Calculated properties

According to r2SCAN+rVV10, a hole trapped by its own lattice distortion in Rb2Mg5As4 [Cmcm] (remark: no self-trapped carrier was found) has an E_ST of 0.00 eV.

According to r2SCAN meta-GGA, a self-trapped hole in IrP3O9 [P-1] has an E_ST of 0.55 eV, an energy level above the valence band maximum of 1.21 eV, a lattice deformation energy of 0.66 eV and a hopping activation energy E_a of 0.21 eV.

According to r2SCAN meta-GGA, a self-trapped electron in Mg3V2O8 [R-3m] has an E_ST of 0.84 eV, an energy level below the conduction band minimum of 1.81 eV, a lattice deformation energy of 0.97 eV and a hopping activation energy E_a of 0.30 eV.

At the r2SCAN meta-GGA level, electron self-trapping in ordered Mg0.75Hg0.25O [Cmmm] (remark: no self-trapped carrier was found) shows an E_ST of 0.00 eV.

According to r2SCAN meta-GGA, a hole trapped by its own lattice distortion in CaNb2O4 [Pbcm] (remark: no self-trapped carrier was found) has an E_ST of 0.00 eV.

At the r2SCAN+rVV10 level, a hole trapped by its own lattice distortion in ordered ZnTe0.5Se0.5 [I-42d] (remark: no self-trapped carrier was found) shows an E_ST of 0.00 eV.

At the r2SCAN meta-GGA level, a hole trapped by its own lattice distortion in ordered Ba0.75Sr0.25O [Cmmm] shows an E_ST of 0.04 eV, an energy level above the valence band maximum of 1.45 eV and a lattice deformation energy of 1.41 eV.

According to r2SCAN+rVV10, a hole trapped by its own lattice distortion in ScSb3Te6 [R-3m] (remark: no self-trapped carrier was found) has an E_ST of 0.00 eV.

At the r2SCAN meta-GGA level, a hole trapped by its own lattice distortion in Ca2ZnN2 [I4/mmm] (remark: no self-trapped carrier was found) shows an E_ST of 0.00 eV.

According to r2SCAN meta-GGA, a hole trapped by its own lattice distortion in IrP2 [P21/c] (remark: no self-trapped carrier was found) has an E_ST of 0.00 eV.

According to r2SCAN meta-GGA, electron self-trapping in monoclinic BaSi2O5 has an E_ST of 0.08 eV, an energy level below the conduction band minimum of 2.87 eV and a lattice deformation energy of 2.79 eV.

At the r2SCAN meta-GGA level, a self-trapped hole in scheelite-type BaMoO4 [I41/a] shows an E_ST of 0.67 eV, an energy level above the valence band maximum of 2.11 eV and a lattice deformation energy of 1.44 eV.

According to r2SCAN meta-GGA, electron self-trapping in Ba2P2TeO9 [P-1] has an E_ST of 1.51 eV, an energy level below the conduction band minimum of 3.63 eV, a lattice deformation energy of 2.12 eV and a hopping activation energy E_a of 0.69 eV.

At the r2SCAN+rVV10 level, a self-trapped electron in AgCuZnSiTe4 [I-4] (remark: no self-trapped carrier was found) shows an E_ST of 0.00 eV.

According to r2SCAN meta-GGA, a hole trapped by its own lattice distortion in LiTiF5 [C2/c] has an E_ST of 2.10 eV, an energy level above the valence band maximum of 4.80 eV and a lattice deformation energy of 2.70 eV.

At the r2SCAN meta-GGA level, a self-trapped electron in PbUO4 [Pbcm] shows an E_ST of 0.63 eV, an energy level below the conduction band minimum of 1.31 eV, a lattice deformation energy of 0.68 eV and a hopping activation energy E_a of 0.20 eV.

According to r2SCAN meta-GGA, a self-trapped electron in CuZnGaSe3 [Cm] (remark: no self-trapped carrier was found) has an E_ST of 0.00 eV.

At the r2SCAN+rVV10 level, a self-trapped hole in TiS2 [R-3m] (remark: no self-trapped carrier was found) shows an E_ST of 0.00 eV.

According to r2SCAN meta-GGA, electron self-trapping in Cu2HgO4 [I41/a] (remark: no self-trapped carrier was found) has an E_ST of 0.00 eV.

According to r2SCAN+rVV10, a hole trapped by its own lattice distortion in ordered AgInTe1.5S0.5 [C2] (remark: no self-trapped carrier was found) has an E_ST of 0.00 eV.

At the r2SCAN meta-GGA level, electron self-trapping in SrSnV2O8 [C2/c] shows an E_ST of 0.58 eV, an energy level below the conduction band minimum of 1.56 eV, a lattice deformation energy of 0.98 eV and a hopping activation energy E_a of 0.29 eV.

According to r2SCAN meta-GGA, a self-trapped electron in BiVO4 [Pbcn] has an E_ST of 0.60 eV, an energy level below the conduction band minimum of 1.52 eV, a lattice deformation energy of 0.92 eV and a hopping activation energy E_a of 0.32 eV.

At the r2SCAN meta-GGA level, electron self-trapping in LiBa2ReN4 [P21/m] (remark: no self-trapped carrier was found) shows an E_ST of 0.00 eV.

At the r2SCAN meta-GGA level, electron self-trapping in CaCN2 [R-3m] shows an E_ST of 0.50 eV, an energy level below the conduction band minimum of 2.81 eV, a lattice deformation energy of 2.31 eV and a hopping activation energy E_a of 0.50 eV.

At the r2SCAN meta-GGA level, a self-trapped electron in chalcopyrite CuGaSe2 [I-42d] (remark: no self-trapped carrier was found) shows an E_ST of 0.00 eV.

According to r2SCAN meta-GGA, a hole trapped by its own lattice distortion in low-temperature monoclinic BaBiO3 [P21/c] (remark: no self-trapped carrier was found) has an E_ST of 0.00 eV.

At the r2SCAN meta-GGA level, electron self-trapping in MgGaF5 [C2221] shows an E_ST of 0.63 eV, an energy level below the conduction band minimum of 3.02 eV, a lattice deformation energy of 2.39 eV and a hopping activation energy E_a of 0.51 eV.

According to r2SCAN+rVV10, a hole trapped by its own lattice distortion in ordered CuIn0.5Al0.5Te2 [I-42m] (remark: no self-trapped carrier was found) has an E_ST of 0.00 eV.

At the r2SCAN meta-GGA level, a hole trapped by its own lattice distortion in ilmenite-type ZnSnO3 [R-3] shows an E_ST of 0.32 eV, an energy level above the valence band maximum of 1.17 eV, a lattice deformation energy of 0.85 eV and a hopping activation energy E_a of 0.03 eV.

According to r2SCAN meta-GGA, a hole trapped by its own lattice distortion in Dy2O3 [P-3m1] has an E_ST of 0.34 eV, an energy level above the valence band maximum of 1.31 eV, a lattice deformation energy of 0.97 eV and a hopping activation energy E_a of 0.20 eV.

According to r2SCAN+rVV10, a hole trapped by its own lattice distortion in CdCON2H4Cl2 [P-1] has an E_ST of 0.77 eV, an energy level above the valence band maximum of 2.11 eV and a lattice deformation energy of 1.34 eV.

According to r2SCAN+rVV10, electron self-trapping in ordered Mg0.5Cd0.5Se [P3m1] (remark: no self-trapped carrier was found) has an E_ST of 0.00 eV.